Calculated properties

- cubic Y2O3 (Ia-3), Al on Y's site next to Si on Y's site, charge 0, spin 1/2, on the Y site with 6 O at a mean 2.28 Å and the Y site with 6 O at a mean 2.28 Å, about C1 symmetry, nucleus: Y with 6 O at 2.20 to 2.72 Å, with the most spin: HSE06 (remark: hardly checked against measurements for such a metal; this charge is never the stable one; the orbital term is left out, and may be large; the isotropic part lacks core polarization) ⁸⁹Y HFC principal value (smallest in magnitude) -80.6 MHz, intermediate-magnitude principal component of A(⁸⁹Y) -81.7 MHz, largest-magnitude principal value of the ⁸⁹Y hyperfine tensor -94.9 MHz
- amorphous In-Zn-O with In:Zn = 1:5, O atom (of a hydroxyl; neighbours Zn at 1.97 Å (which has 4 O), Zn at 2.09 Å (4 O), Zn at 2.22 Å (5 O); H at 0.993 Å; 0.99 Å from the defect) at interstitial H (charge +1; as a hydroxyl; nearest metals Zn at 2.3 Å, Zn at 2.4 Å, Zn at 2.5 Å, Zn at 2.5 Å and Zn at 2.8 Å): r²SCAN (remark: not checked against measurements; a learned potential made the glass; without the cell's charged background, about 0.2 eV higher per unit of positive charge; with the core hole its sign may differ) initial-state contribution to the O 1s binding energy shift from the average over O atoms in the defect-free film 0.84 eV, ΔE_B(O 1s, initial state) with respect to the same site in the defect-free cell 0.84 eV
- bare β-Si3N4(10-10), surface Si atom (bonded to 3 N, and to Cl of the adsorbate; 0.3 Å above the adsorbate-free surface's top heavy atom) beside intact adsorbed SiMe3Cl, coverage 0.76 per nm²: r2SCAN+rVV10 (remark: at best metastable, as a reacted form is lower) min. Si-N bond distance 1.66 Å, longest Si-N bond distance 1.68 Å, d(Si–Cl_ads) 2.25 Å
- HfSiO4 (hafnium(IV) silicate) (I4_1/amd), pair made of a substitutional nitrogen impurity at the oxygen site and a substitutional lanthanum impurity at the hafnium site (N_O–La_Hf), in its lowest form at each charge: HSE06 (remark: the pair may not be bound; the supercell may bias an open shell's anisotropy; not checked against measurements) lowest eigenvalue of the elastic dipole tensor in charge state -1, with the Fermi level at the VBM (positive for lattice expansion) 26.9 eV, median eigenvalue of P_ij for q = -1 and E_F = E_v (positive = lattice expansion) 29.2 eV, elastic dipole tensor, max. principal value (q = -1, E_F at VBM, > 0 for expansion) 31.5 eV
- acac dissociation from adsorbed Al(acac)(CH3)2 to Al(CH3)2* + acac* on Ru(10-11), acac: acetylacetonate: RPBE//rev-vdW-DF2 (remark: this method puts whole depositions too far uphill) energy change of the surface reaction, each species adsorbed on its own 0.46 eV
- ZnTe (zinc telluride) (F-43m), substitutional bromine impurity at the tellurium site (Br_Te): r2SCAN+rVV10 nearest-neighbor Br-Zn distance (charge state -1) 2.51 Å, Br displacement from the ideal lattice site, charge state -1 0.78 Å
- Al in place of Hf paired with a vacancy of O at the head-to-tail 90° domain wall on (011) in polar orthorhombic (Pca21) HfO2, a twin that exchanges b and c, by the operation (a,c,b), charge +1, defect at (0.5, 0, 0.5) and (0.25, -0.25, 0.75) of the non-polar parent's cell, 3-fold O site, one defect per 74 Å² of wall, wall moving with oxygen staying in its cation tetrahedron: HSE06 on r2SCAN+rVV10 geometries (remark: not checked against measurements) clean-wall barrier for an equal wall area 0.060 eV
- NH2-functionalized reconstructed α-cristobalite SiO2(101) after adsorbing 4.9 HF per square nanometre, reaction HF(g) → HF(surface, split or whole), 1.63 nm² cell: RPBE//r2SCAN+rVV10 (remark: not checked against measurements; the surface is metastable, as it has a lower form) mean reaction energy between zero coverage and this coverage -0.95 eV, average ΔE of reaction over the coverage range from 3.7 per nm² to the present coverage -0.90 eV